Computed values

[HSE06+D3(BJ)-ATM] ZnO (P6_3mc, #186): calculated minimum direct band gap = 2.344 eV [experimental value: ZnO (wurtzite, P63mc): band gap = 3.2 eV]
[PBE] La-123 (Ba2LaCu3O7) (remark: doubtful): electronic density of states near the Fermi level (within about 0.4 eV) = 0.334 states/eV per atom
[LDA] ordered Hg0.5Zn0.5S0.5Se0.5 (R3m, #160), biaxially strained by -1.5% in the (0001) plane: average volume per atom = 22.8 Å³ per atom
[r²SCAN] ordered Ba0.5Sr0.5HfO3 (Pmm2, #25), biaxially strained by +1% in the (100) plane (remark: doubtful): electron effective mass = 0.50 m_e
[PBEsol] NbSiC2 (P3m1, #156): density ρ = 4.958 g/cm³, mean nearest-neighbor separation = 1.959 angstrom, a = 3.198 angstrom, c-axis length = 21.93 angstrom, ⟨d⟩ from the Nb site to its 4 NNs = 2.065 angstrom
[MACE-MPA-0 (machine-learned potential)] aragonite-type PbCO3, biaxially strained by -1% in the (001) plane: E_strained − E_unstrained = 0.628 meV/atom, ⟨σ_∥⟩ (tension positive) = -0.726 GPa
[LDA+U] ilmenite-type MnSnO3, (0001) biaxial strain, ε_∥ = +3%, ε_⊥ = 0: magnetic moment = 0.00 μB per atom
[PET-OMat-S (machine-learned potential)] Mg2Ag3In3 (P-6m2, #187), biaxially strained by -1.2% in the (0001) plane: E_strained − E_unstrained = 0.974 meV/atom, ⟨σ_∥⟩ (tension positive) = -0.580 GPa